Simulation summary

With r²SCAN-D4//ωB97X-D3(BJ), we obtain for the gas-phase dissociative ionization e⁻ + SiH2(NHtBu) → SiH(NHtBu)⁺ + H + 2 e⁻ (remark: not checked against measurements) a 0 K thermochemical limit for the reaction of 10.01 eV.

With rev-vdW-DF2//r²SCAN+rVV10, we obtain for HfCl4 adsorbed on a full inhibitor layer of butanoic acid (bound by nPrCOOH → C4H7O* + O* + ½ H2; 4.0 per nm²) on W(110) (clean surface) (1.48 nm² cell) (remark: not checked against measurements) a non-dissociative adsorption energy (negative if bound) of -0.91 eV.